Within r2SCAN meta-GGA, trigonal GaInSiF6 (P3m1) is found to have an average QTAIM atomic volume of In of 27.6 Å³, an average QTAIM atomic volume of Ga of 22.6 Å³, an average QTAIM atomic volume of Si of 2.3 Å³ and an average QTAIM atomic volume of F of 14.3 Å³. rhombohedral BiCu4P10 (R3m) was studied in r2SCAN meta-GGA, where its average QTAIM atomic volume of Cu equals 15.2 Å³, its average QTAIM atomic volume of Bi equals 27.0 Å³ and its average QTAIM atomic volume of P equals 18.8 Å³. orthorhombic Ag3Dy2CsTe5 (Cmcm) was studied in r2SCAN+rVV10, where its average QTAIM atomic volume of Cs equals 36.7 Å³, its average QTAIM atomic volume of Ag equals 22.9 Å³, its average QTAIM atomic volume of Dy equals 17.8 Å³ and its average QTAIM atomic volume of Te equals 39.5 Å³. Within r2SCAN meta-GGA, tetragonal Mn4YP2 (P42/mnm) is found to have an average QTAIM atomic volume of Y of 14.4 Å³, an average QTAIM atomic volume of Mn of 12.3 Å³ and an average QTAIM atomic volume of P of 19.2 Å³. Within r2SCAN meta-GGA, monoclinic Pt6Rh2V (C2/m) is found to have an average QTAIM atomic volume of V of 8.9 Å³, an average QTAIM atomic volume of Rh of 13.9 Å³ and an average QTAIM atomic volume of Pt of 15.9 Å³. Within r2SCAN meta-GGA, monoclinic NbSnYb2O6 (C2/m) is found to have an average QTAIM atomic volume of Yb of 14.2 Å³, an average QTAIM atomic volume of Sn of 20.6 Å³, an average QTAIM atomic volume of Nb of 9.0 Å³ and an average QTAIM atomic volume of O of 14.1 Å³. monoclinic WNb3Se8 (Cm) was studied in r2SCAN+rVV10, where its average QTAIM atomic volume of Nb equals 13.6 Å³, its average QTAIM atomic volume of W equals 15.1 Å³ and its average QTAIM atomic volume of Se equals 25.8 Å³. Within r2SCAN meta-GGA, tetragonal Ru5V2HfB2 (P4/mbm) is found to have an average QTAIM atomic volume of Hf of 11.6 Å³, an average QTAIM atomic volume of V of 10.5 Å³, an average QTAIM atomic volume of Ru of 16.4 Å³ and an average QTAIM atomic volume of B of 7.1 Å³. Within r2SCAN meta-GGA, orthorhombic Zn3PtLa (Cmcm) is found to have an average QTAIM atomic volume of La of 22.2 Å³, an average QTAIM atomic volume of Pt of 25.9 Å³ and an average QTAIM atomic volume of Zn of 16.4 Å³. Within r2SCAN+rVV10, triclinic C2S7Cl6 (P-1) is found to have an average QTAIM atomic volume of C of 6.4 Å³, an average QTAIM atomic volume of S of 25.8 Å³ and an average QTAIM atomic volume of Cl of 28.9 Å³. orthorhombic AlAuAg (Cmcm) was studied in r2SCAN meta-GGA, where its average QTAIM atomic volume of Ag equals 17.4 Å³, its average QTAIM atomic volume of Au equals 25.4 Å³ and its average QTAIM atomic volume of Al equals 7.1 Å³. Within r2SCAN meta-GGA, trigonal CdMgS2 (P3m1) is found to have an average QTAIM atomic volume of Mg of 6.1 Å³, an average QTAIM atomic volume of Cd of 19.9 Å³ and an average QTAIM atomic volume of S of 30.2 Å³. Within r2SCAN meta-GGA, hexagonal Co3LaSiB (P6/mmm) is found to have an average QTAIM atomic volume of La of 18.3 Å³, an average QTAIM atomic volume of Co of 12.1 Å³, an average QTAIM atomic volume of Si of 13.2 Å³ and an average QTAIM atomic volume of B of 8.3 Å³. Sr8NiMn2N8 (C2/m) was studied in r2SCAN meta-GGA, where its average QTAIM atomic volume of Sr equals 19.0 Å³, its average QTAIM atomic volume of Ni equals 26.4 Å³, its average QTAIM atomic volume of Mn equals 15.0 Å³ and its average QTAIM atomic volume of N equals 18.5 Å³. monoclinic V3ZnTl2F12 (C2/m) was studied in r2SCAN+U, where its average QTAIM atomic volume of Tl equals 34.9 Å³, its average QTAIM atomic volume of Zn equals 8.4 Å³, its average QTAIM atomic volume of V equals 8.4 Å³ and its average QTAIM atomic volume of F equals 14.7 Å³. Within r2SCAN+U, triclinic Nb8Fe3MnO24 (P1) is found to have an average QTAIM atomic volume of Mn of 9.6 Å³, an average QTAIM atomic volume of Fe of 9.4 Å³, an average QTAIM atomic volume of Nb of 9.3 Å³ and an average QTAIM atomic volume of O of 12.8 Å³. Within r2SCAN meta-GGA, CaPdPtGa2 (P4/nmm) is found to have an average QTAIM atomic volume of Ca of 13.7 Å³, an average QTAIM atomic volume of Pd of 21.6 Å³, an average QTAIM atomic volume of Pt of 27.5 Å³ and an average QTAIM atomic volume of Ga of 15.4 Å³. Within r2SCAN+rVV10, Cs3Sb2Br9 (P-3m1) is found to have an average QTAIM atomic volume of Cs of 40.0 Å³, an average QTAIM atomic volume of Sb of 19.9 Å³ and an average QTAIM atomic volume of Br of 39.2 Å³. Within r2SCAN meta-GGA, orthorhombic NbSc2N3 (Pnma) is found to have an average QTAIM atomic volume of Sc of 8.5 Å³, an average QTAIM atomic volume of Nb of 11.3 Å³ and an average QTAIM atomic volume of N of 12.5 Å³. Within r2SCAN meta-GGA, orthorhombic Ba3SiN3H (Cmce) is found to have an average QTAIM atomic volume of Ba of 26.1 Å³, an average QTAIM atomic volume of Si of 3.5 Å³, an average QTAIM atomic volume of N of 18.0 Å³ and an average QTAIM atomic volume of H of 14.7 Å³. tetragonal Ga12PdSm2 (P4/nbm) was studied in r2SCAN meta-GGA, where its average QTAIM atomic volume of Sm equals 20.0 Å³, its average QTAIM atomic volume of Pd equals 19.4 Å³ and its average QTAIM atomic volume of Ga equals 18.5 Å³. Within r2SCAN+rVV10, monoclinic GaAcSrS4 (P21/m) is found to have an average QTAIM atomic volume of Sr of 19.4 Å³, an average QTAIM atomic volume of Ga of 11.6 Å³, an average QTAIM atomic volume of Ac of 23.9 Å³ and an average QTAIM atomic volume of S of 30.3 Å³. monoclinic NpCu2Br6 (P21/c) was studied in r2SCAN+U+rVV10, where its average QTAIM atomic volume of Cu equals 15.2 Å³, its average QTAIM atomic volume of Np equals 19.3 Å³ and its average QTAIM atomic volume of Br equals 35.0 Å³. rhombohedral YSiO (R-3m) was studied in r2SCAN meta-GGA, where its average QTAIM atomic volume of Y equals 13.6 Å³, its average QTAIM atomic volume of Si equals 23.1 Å³ and its average QTAIM atomic volume of O equals 14.9 Å³.